First-principles data

With DFT (r2SCAN), we obtain for EuYbSi4N7 (space group P6_3mc) a CIE 1976 lightness of 48, an a* of 0.00, a CIELAB yellow-blue coordinate b* of -2 and a chroma C* of 2.